- rhombohedral Sc$_4$BSe$_3$ (No. 166): DFT-r2SCAN energy width of the hyperbolic regime 0.00 eV, chroma 17, L* value 65, CIE a* 11, CIE 1976 colour parameter b* 13, minimum ħω_p over polarizations 2.07 eV
- trigonal Ti$_6$Ga$_2$C (No. 164): DFT-r2SCAN ρ 5.37 g/cc, formation energy ΔE$_{cp}$ relative to the most competing phases 44 meV/atom, cohesive energy per atom 5.13 eV/atom, density of states at the Fermi level 0.75 per eV per atom